Simulation summary

We ran finite-field PBEsol on those unreacted N-H bonds that were held in place (14 per cell) around the step N-H* + N-Hf(NH2)3* → (N)2Hf(NH2)2* + NH3 (earlier: HfCl4 binds at N-H and loses Cl as HCl, then NH3 replaces the grafted group's Cl with NH2, releasing HCl (three times)) on β-Si3N4(0001) with 6.0 NH2/nm² and 6.0 NH/nm² (1.5 nm² per periodic cell) (remark: not checked against measurements; each bond is taken as a local mode) and found that its summed IR stretch intensity (before the step, E ⊥ surface) is 99 km/mol.
We ran rev-vdW-DF2 on the band of the rock of CH2 bonded to C and N (mixed with the rock of CH3 bonded to C; the 2nd highest in wavenumber of 3 such; one mode per cell) at the reacting site after the step O-H* + Hf(NEt2)4 → O-Hf(NEt2)3* + HNEt2 on OH-terminated α-cristobalite SiO2(101) with 4.9 single Si-OH groups per nm² (1.6 nm² per periodic cell) (remark: not checked against measurements; the product may have lower forms) and found that its IIR per cell (E ⊥ surface) is 3.3 km/mol.